Calculated properties

## intermetallic NbRhCuIn (space group F-43m), hafnium atom occupying a niobium lattice site, 1 in 8
r2SCAN results
ΔE_sub: -0.83 eV

## zirconium titanium molybdenum carbide Zr2TiMoC4 (space group R3m), phosphorus atom occupying a carbon lattice site (next to 3 Mo and 3 Zr), 1 in 16
PET-OMAD-S (machine-learned potential) results
remark: doubtful: the cell, or its vacuum, may be too small for this result
ΔE_sub: -0.08 eV

## gallium aluminum antimonide Ga5Al3Sb8 (space group Cm), selenium atom occupying an antimony lattice site (site 2 of 8), 1 in 24
LDA results
remark: doubtful: it includes the strain energy of another functional's geometry
ΔE_sub: -0.08 eV

## intermetallic Mg4RhAu2Ag (space group R-3m), calcium atom occupying a magnesium lattice site (next to 3 Ag, 4 Au, 6 Mg and 1 Rh), 1 in 16
r2SCAN results
ΔE_sub: 0.42 eV

## intermetallic TiMnFe4 (space group F-43m), niobium atom occupying a titanium lattice site, 1 in 4
PET-OMat-S (machine-learned potential) results
ΔE_sub: 0.41 eV

## intermetallic Pt3Au (space group Cmmm), gallium atom occupying a gold lattice site, 1 in 8
r2SCAN results
ΔE_sub: -1.99 eV

## indium gallium aluminum phosphide InGa2AlP4 (space group Pm), mercury atom occupying an indium lattice site, 1 in 4
r2SCAN+SOC results
ΔE_sub: 1.66 eV

## Ca3PdZn8 (space group C2/m), Cd substituting for Ca (16-fold site), 1 in 9
PBEsol results
ΔE_sub: 0.46 eV